Calculated properties

When an O atom (neighbours Zn at 2.05 Å (which has 5 O), Ga at 2.09 Å (5 O), In at 2.23 Å (6 O), In at 2.26 Å (6 O)) in a-In–Ga–Zn–O with cation ratio In:Ga:Zn = 3:2:1 (defect-free, quenched sample 1, 1 eV broadening, energy scale calibrated to ZnO's measured peak) is calculated with r²SCAN with a full core hole (remark: such values missed their lab check; a learned potential made the glass), the X-ray absorption onset E_onset at the O K edge (0.25 Mb criterion) is 531.62 eV, the normalized first moment of the O K-edge XAS spectrum over 528–548 eV is 538.38 eV, the O K-edge XANES peak energy (peak 1 of 3) is 534.0 eV, the O K-edge XAS peak position (peak 2 of 3) is 538.0 eV and the photon energy at the 3rd of 3 O K-edge absorption maxima is 545.2 eV.
We ran DFT (r2SCAN) on interstitial sulfur diffusion in orthorhombic NiSi (Pnma) (at rest S takes a site of Ni and pushes that atom out, at the highest saddle for diffusion within the (100) plane, S next to 4 Si and 3 Ni, host Ni displaced off the lattice sites) and found that its Bader charge on S is -1.05 e and its V_Bader(S) is 15.5 Å^3.
We ran DFT (r2SCAN) on C on O's site next to interstitial Li in β-Ga2O3 (C2/m) (charge -1, on the O site with 4 Ga at 1.87 to 2.07 Å) (remark: such values missed their lab check, which had only other elements) and found that its initial-state Ga 2p ΔBE referenced to the defect-free host (1 atom, distance to defect center 1.8 Å, algebraic minimum over 2 nonequivalent sites at that distance) is -0.70 eV, its initial-state ΔE_B(Ga 2p) w.r.t. perfect crystal (one atom at r = 1.8 Å from defect center, higher-valued of 2 site types at this r) is -0.57 eV, its Ga 2p ΔBE (initial state, defective minus perfect crystal, 2-atom average at 2.8 Å from the defect center) is -0.89 eV and its Ga 2p ΔBE (initial state, defective minus perfect crystal, 2-atom average at 3.5 Å from the defect center) is -0.23 eV.
We ran DD-r²SCAN on Sr on Hf's site next to Ti on Hf's site in HfO2 (Pca21) (in its lowest form at each charge) (remark: the pair may not be bound; the supercell may bias an open shell's anisotropy; not checked against measurements) and found that its dE_f/dε_∥ ((001) biaxial strain, tension positive, charge state -3, E_F = E_VBM) is -266 meV/% and its strain coefficient of the formation energy for uniaxial stress along [100], tension positive, charge state q = -3, E_F = VBM is -31 meV/%.
When fluorine trapped by the molybdenum vacancy in tetragonal MoSi2 (I4/mmm) is calculated with PBEsol on rescaled r²SCAN geometries (remark: not checked against measurements), the log10 of the vacancy-to-host-atom ratio at which half of the fluorine is trapped at 100 °C is -57.9, the log10 of the vacancy-to-host-atom ratio at which half of the fluorine is trapped at 400 °C is -32.1 and the log10 of the vacancy-to-host-atom ratio at which half of the fluorine is trapped at 800 °C is -20.2.
We ran DFT-PBEsol on the band of the symmetric P-H stretch of PH2 bonded to Ge (one mode per cell) at the reacting site after the step PH3(g) → PH2* + H* (at the two atoms of one dimer (bare Ge and bare Ge)) on bare germanium (001) surface with a 2×1 reconstruction (2.6 nm² cell) (remark: the product may have lower forms) and found that its mean length of the bonds involved in the stretch is 1.438 Å.
We ran rev-vdW-DF2//r²SCAN+rVV10 on the removal of one surface atom as NH3(g) on GaN(0001) surface precovered with 3/4 ML NH2 and 1/4 ML NH3 atop Ga, with 5.7 HF per nm² then adsorbed (1.05 nm² cell) (remark: not checked against measurements; an upper bound; the polar slab has an unscreened field) and found that its energy required for removal at the least strongly held site found, any ligands being taken from the surface is 0.37 eV.
We ran DD-PBE0 + transition-state theory with r²SCAN prefactors on interstitial H in amorphous In-Sc oxide (In:Sc = 5:1) (mean over sites) (remark: a learned potential made the glass; not checked against measurements; only 4 of 12 sites gave a value; in r2SCAN it would probably ionise first at most sites) and found that its base-10 logarithm of the transition-state-theory rate (per second) for metal-bound H to hydroxyl conversion over the lowest barrier, q = -1, 100 °C is 0.1, its base-10 logarithm of the transition-state-theory rate (per second) for metal-bound H to hydroxyl conversion over the lowest barrier, q = -1, 250 °C is 3.9 and its base-10 logarithm of the transition-state-theory rate (per second) for metal-bound H to hydroxyl conversion over the lowest barrier, q = -1, 400 °C is 6.0.
When cubic CdTe (F-43m) (in compression along [111], other stresses relaxed) is calculated with DFT (r2SCAN), the (V − V_0)/V_0 at 12% strain in compression is -5.4 %, the (V − V_0)/V_0 at 14% strain in compression is -6.4 %, the (V − V_0)/V_0 at 16% strain in compression is -7.6 %, the (V − V_0)/V_0 at 18% strain in compression is -8.8 %, the (V − V_0)/V_0 at 20% strain in compression is -10.0 % and the (V − V_0)/V_0 at 22% strain in compression is -11.4 %.
We ran rev-vdW-DF2 with HSE06 band edges on a K_i center in tetragonal PbTiO3 (P4mm) (with the pure elements as reservoirs) (remark: a lower state may be missing; not checked against measurements) and found that its defect formation energy E^f for a mid-gap Fermi level is 2.40 eV and its favored charge state for the Fermi level at the gap center is 1 e.
When Ge at the coincidence interface of Ru(0001) with N-terminated TiN(111) (one solute atom per 1.01 nm², matched at 16:13 surface cells, rotated by 13.9°, TiN strained by 0.3% and 0.3%) is calculated with DFT (r2SCAN) (remark: this method missed its lab check; an idealized interface, with no sites tried inside the TiN), the Rice-Wang change in work of separation per solute atom, solute on the TiN fracture surface (negative if embrittling) is -1.26 eV and the segregation-induced change in W_sep per unit area (solute staying on the TiN fracture surface) is -0.20 J/m^2.
When a surface Ga atom (bonded to 3 O, and to N of the adsorbate; 1.1 Å below the adsorbate-free surface's top heavy atom) beside the adsorbed product of the step O-H* + O-Hf(NMe2)3* → (O)2Hf(NMe2)2* + HNMe2 (earlier: Hf(NMe2)4 binds at O-H and loses NMe2 as HNMe2) on amorphous InGaZnO4 with 6.9 OH per nm² (coverage 0.86 per nm²) is calculated with HSE06 ΔSCF on r²SCAN+rVV10 geometries (remark: its lab check passed, but had no case like this; one small patch, and a learned potential made the glass; the surface is metastable, as it has a lower form; the product may have lower forms), the Ga 2p3/2 binding energy shift relative to the substrate peak is 0.38 eV.
We ran r²SCAN-D4/SMD//B3LYP-D4 on the aqueous cleavage of the Al-O bond of [Al(OH)3-OSi(OH)3]⁻ (a cluster model of a silicate of Al) by water (3 further explicit waters, in pure water, hydrolysis) (remark: this method missed its lab check; the metal has fewer neighbors than in many solids, so may react far more easily than its film; the metal may hold too few waters; ωB97M-V's barriers on metals are below measured ones; forms with a further bridge, which can be much lower, were left out) and found that its Gibbs energy of activation at 25 °C taken as the largest increase from the reactants or any preceding minimum is 56.6 kJ/mol and its log10 of the Eyring rate constant per bond (s⁻¹) in pure water at 25 °C is 2.9.
We ran DFT (r2SCAN) on yttrium diffusing by the vacancy mechanism in tetragonal Nb4N3 (I4/mmm) (on Nb's site, paired with a vacancy of Nb) (remark: this method missed its lab check) and found that its Q at fixed vacancy concentration is 3.83 eV.
When the reaction Ir(EtCp)(cod)* → Ir(EtCp)* + cod* on Ir(111) precovered with 3.7 NH per nm² (1.61 nm² cell, cod: 1,5-cyclooctadiene) is calculated with harmonic transition-state theory on rev-vdW-DF2 (remark: this method missed its lab check on clean surfaces' barriers; the layer has a lower arrangement that the search missed; the search may have missed a lower arrangement of the layer; only an estimate, as no saddle converged; may be too fast, as any rise to the separated fragments isn't counted; DFT didn't follow the whole path), the log10 of the forward rate constant in s⁻¹ at 200 °C is -8.1, the log10 of the forward rate constant in s⁻¹ at 300 °C is -4.4, the log10 of the forward rate constant in s⁻¹ at 400 °C is -1.7 and the log10 of the reactive uptake coefficient at 300 °C, excluding site blocking by the layer is -13.3.
When Hg on Ge's site in rutile GeO2 (P42/mnm) (charge -1, spin 1/2, about D2h symmetry, nucleus: O with 3 Ge at 1.87 to 1.90 Å, 4.46 Å from the atom with the most spin, mean of 8 alike) is calculated with r²SCAN on HSE06 geometries (remark: in a test radical the isotropic part was over 25% off the all-electron value), the ¹⁷O isotropic hyperfine coupling constant is -2.60 MHz and the anisotropic ¹⁷O hyperfine coupling constant b (A∥ = a + 2b) is -1.80 MHz.
When an N vacancy near the pseudomorphic Al0.25Ga0.75N/GaN(0001) interface (6.2 Å into the GaN from interface 2, the N face, (000-1), of GaN against Al0.25Ga0.75N, total charge +2, reaction: H in the N vacancy → the vacancy + H on a nearby anion) is calculated with HSE06 + transition-state theory with a kT/h prefactor (remark: one path at one site in one model; the products have a lower arrangement; not checked against measurements), the log10 of the backward rate constant in s⁻¹, including ZPE correction, at 125 °C is 3.4 and the log10 of the backward rate constant in s⁻¹, including ZPE correction, at 400 °C is 7.5.
We ran rev-vdW-DF2//r²SCAN+rVV10 on the reaction YCl3* + en(g) → YCl3(en)* (en = ethylenediamine) at a top Y atom (originally bonded to 5 O) on (111)-oriented bixbyite Y2O3 with a clean surface (1.94 nm² cell) (remark: not checked against measurements; a state may be metastable) and found that its ΔE of ligand uptake is -0.82 eV.
When the surface reaction Al(CH3)3(a) → Al(CH3)2(a) + CH3(a) on Al-terminated RuAl(100) with F preadsorbed at 14.9 atoms nm⁻² (1.07 nm² cell) is calculated with optB88-vdW//rev-vdW-DF2 (remark: the same calculation in rev-vdW-DF2 missed its lab check on clean surfaces' barriers; the surface itself rearranges; it binds differently on the clean surface), the ΔΔE_TS (covered − clean, each vs. gas phase) is 0.10 eV.
When W growth on W(110) by thermal ALD, half-cycle A: WF6, half-cycle B: CH3CH2OH (doses: 10 Pa for 2 s then 100 Pa for 10 s, with 5 s purges) is calculated with a mean-field microkinetic model on r²SCAN+rVV10//rev-vdW-DF2 (worse than guessing on published processes) (remark: this model missed its lab check; no growth of W, with solid WC favoured; that may be false, as this functional puts deposition too far uphill), the net W atom uptake per ALD cycle at 100 °C is 0.00 atoms/nm², the net W atom uptake per ALD cycle at 200 °C is 0.00 atoms/nm² and the net W atom uptake per ALD cycle at 400 °C is 0.00 atoms/nm².
We ran DFT (r2SCAN) on hydrogen interstitial (H_i) in amorphous In-Ge oxide with In:Ge = 5:1 (remark: a learned potential made the glass; not checked against measurements; leaves out levels buried in the valence band; some of its traps are shallow in r2SCAN, and may ionise in a larger cell) and found that its site-to-site standard deviation of the filled KS defect state, q = -1, hydroxyl plus two trapped electrons is 0.23 eV.
We ran DFT (r2SCAN) on an O atom (bonded to 2 Ga and 1 Zn at 1.80 to 1.95 Å) in Ga-Zn-O in the amorphous phase (Ga:Zn at. ratio 2:1) (defect-free, quenched sample 4) (remark: such values missed their lab check; a learned potential made the glass) and found that its ¹⁷O C_Q is 5.69 MHz and its electric-field-gradient (EFG) asymmetry η is 0.45.
When rhombohedral LiNbO3 (R3c) (LiNbO3-type structure, in compression along [0001], other stresses relaxed) is calculated with DFT (r2SCAN) (remark: past the first instability in r2SCAN), the compressive Cauchy stress at a compressive strain of 16% is 34.2 GPa.
When Al on Si's site next to Si on C's site in 4H-SiC (P63mc) (on the quasi-cubic site of C and the quasi-cubic site of Si, net spin 1 μB at charge 0 and 0 μB at charge -1) is calculated with DD-r²SCAN (remark: the pair isn't bound at some charges; such barriers missed their lab check, and real ones can be far lower), the classical electron capture barrier at charge 0 from the configuration coordinate diagram is 1.16 eV, the nonradiative electron capture barrier in the Marcus approximation, charge state 0 before capture is 1.21 eV and the Marcus activation energy for hole capture by the defect in charge state -1 is 0.76 eV.
When the elementary step HCHO* → HCO* + H* on F-covered Ru(0001) with 11.8 preadsorbed F atoms per nm² (1.02 nm² cell) is calculated with harmonic transition-state theory on optB88-vdW//rev-vdW-DF2 (remark: the same calculation in rev-vdW-DF2 missed its lab check on clean surfaces' barriers; the barrier may be far too high, as the path may not begin at the reactant's lowest pose), the log10 of the forward rate constant in s⁻¹ at 200 °C is 2.3, the log10 of the forward rate constant in s⁻¹ at 300 °C is 4.2, the log10 of the forward rate constant in s⁻¹ at 400 °C is 5.4 and the log10 of the reverse rate constant in s⁻¹ at 300 °C, per site at unit coverages is 13.1.
We ran DFT (r2SCAN) on decohesion between adjacent (001) planes in tetragonal NbP (I4_1md) (NbAs-type structure, cut between atomic planes 1.91 Å apart, with Nb outermost on one side and P on the other) (remark: r2SCAN probably overstates the clean faces' magnetism) and found that its rigid decohesion energy at an opening of 1.4 Å is 3.535 J/m^2, its rigid decohesion energy at an opening of 1.9 Å is 4.164 J/m^2, its rigid decohesion energy at an opening of 2.6 Å is 4.544 J/m^2, its rigid decohesion energy at an opening of 3.6 Å is 4.711 J/m^2 and its unrelaxed W_sep at large separation is 4.810 J/m^2.
We ran HSE06 on r²SCAN geometries on an O atom (bonded to 1 In and 2 Ga; 3.47 Å from the defect) at an O vacancy (charge +2; the missing O was bonded to 1 In and 2 Ga; nearest metals Ga at 1.9 Å, Ga at 2.3 Å, In at 2.5 Å, In at 3.0 Å and Ga at 3.2 Å) in amorphous In-Ga-Zn oxide (In:Ga:Zn = 2:3:1) (remark: such values missed their lab check; a learned potential made the glass) and found that its ¹⁷O C_Q is 4.14 MHz.
We ran CCSD(T)//ωB97X-D3(BJ) on the gas-phase ligand-exchange reaction NbI5 + TiCl4 → NbClI4 + TiCl3I (remark: not checked against measurements) and found that its enthalpy change from reactants to products at 298 K is 3.1 kJ/mol.
We ran harmonic transition-state theory on optB88-vdW//rev-vdW-DF2 on the reaction Ni(dmap)2* → Ni(dmap)* + dmap* on Al-terminated NiAl(100) (dmap: 1-dimethylamino-2-propoxide) (remark: the same calculation in rev-vdW-DF2 missed its lab check on barriers; a bond is so stretched that an adsorbate may be little more than its pieces) and found that its log10 of the forward rate constant in s⁻¹ at 200 °C is 11.1, its log10 of the forward rate constant in s⁻¹ at 300 °C is 11.4 and its log10 of the forward rate constant in s⁻¹ at 400 °C is 11.6.
We ran PBEsol on HSE06 geometries on an N dangling bond (backed by three Ga) with S in place of the N (charge 0; 0.4 Å into the GaN from the interface at the N face (000-1) of GaN; nearest its centre are S at 0.0 Å, Ga at 2.2 Å and Ga at 2.2 Å) in a stack of SiO2/GaN structure with polar interfaces (remark: atoms' shifts narrowly missed their lab check; one small model of the interface) and found that its initial-state Si 2p core-level shift (CLS) in binding energy due to the defect for a single atom at 3.3 Å from its centre (lower in value of 2 inequivalent sites there) is -0.05 eV, its initial-state Si 2p core-electron binding energy shift (ΔCEBE) induced by the defect on one atom lying 3.3 Å from its centre, the higher in value of 2 classes at that radius is 0.08 eV, its defect-induced initial-state N 1s binding-energy shift averaged over 3 atoms 3.3 Å from the defect center (lower-valued of 2 site types at that distance) is -0.01 eV, its initial-state N 1s core-electron binding energy shift (ΔCEBE) induced by the defect on one atom lying 3.3 Å from its centre, the higher in value of 2 classes at that radius is 0.05 eV, its defect-induced O 1s BE shift in the initial-state approximation (one atom, 3.4 Å from the defect center) is 0.00 eV and its defect-induced N 1s BE shift in the initial-state approximation (one atom, 3.4 Å from the defect center) is 0.11 eV.
When Si(OEt)4 adsorbed on fluorinated rutile SnO2(110), with 4.7 terminal F and 4.7 bridging F per nm² (coverage 0.78 per nm², intact) is calculated with r²SCAN+rVV10 (remark: the gap nearly closes, so it's sensitive to the cell and method), the energy cost of deforming the surface to its adsorbed geometry is 0.04 eV, the ΔE_def of the adsorbate is 0.14 eV, the interaction energy of the deformed adsorbate and surface is -1.07 eV and the ΔE_c,nl on adsorption (nonlocal dispersion term) is -0.57 eV.
We ran r²SCAN+rVV10 on the reaction Sc* + 3 F* + pyridine(g) → Sc vacancy + ScF3(py)(g) (py = pyridine) at a top Sc atom (originally bonded to 6 F) on ScF3(100) at its sixfold site (1.62 nm² cell) (remark: not checked against measurements; includes a rearrangement of the surface; the vacancy's form may be peculiar to r2SCAN+rVV10) and found that its total reaction energy per atom removed is 2.96 eV.